Computed values

Formula	Case	Theory	Remark	Transition-state solution energy for the easiest hop, relative to bulk gallium [eV]
added Ga atom in a-TaC	relaxed from the largest voids, site-averaged	PBEsol on r2SCAN geometries	the same calculation in r2SCAN missed its lab check; a learned potential made the glass; the glass settled further at some sites; an estimate, as the glass settled further at some sites; a lower path may be missing; other atoms move most in some hops; single hops understate the barrier to diffusion	1.93